DFT results

When a Ga dangling bond (backed by three N) with added NH2 near the interface of Si3N4 on the polar faces of Al0.25Ga0.75N (0.6 Å into the Al0.25Ga0.75N from interface 1, the metal face, (0001), of Al0.25Ga0.75N against Si3N4) is calculated with HISS (remark: one site in one model; a metastable level in HSE06; the glass itself may hold the carrier; a lower structure may be missing; the passivant also bonds to other atoms; the carrier is trapped on other atoms nearby; its depth differs with its charge; the same calculation in HSE06 missed its lab check), the transition level above valence band of Al0.25Ga0.75N (+1/0) is 0.84 eV.
We ran HSE on an N vacancy near the interface of SiO2 on polar Al0.25Ga0.75N surfaces (0.7 Å into the Al0.25Ga0.75N from interface 2, the N face, (000-1), of Al0.25Ga0.75N against SiO2, at a site bonded to 1 Al + 2 Ga + 1 Si) (remark: one site in one model; the defect moves or rebonds away from this site; includes a wider rearrangement of the stack; this method missed its lab check) and found that its transition level above valence band of Al0.25Ga0.75N (+3/+1) is 1.36 eV, its transition level below conduction band of Al0.25Ga0.75N (+3/+1) is 2.36 eV, its transition level above valence band of amorphous SiO2 (+3/+1) is 2.24 eV and its transition level below conduction band of amorphous SiO2 (+3/+1) is 5.24 eV.
We ran r²SCAN on N-on-O substitution close to the Al2O3/Al0.25Ga0.75N(0001) heterointerface (2.8 Å into the amorphous Al2O3 from interface 1, the Ga face, (0001), of Al0.25Ga0.75N against Al2O3, at a site bonded to 4 Al) (remark: one site in one model; one charge is only metastable; the glass itself may hold the carrier; the same calculation in HSE06 missed its lab check) and found that its transition level above valence band of Al0.25Ga0.75N (+3/+2) is -0.08 eV.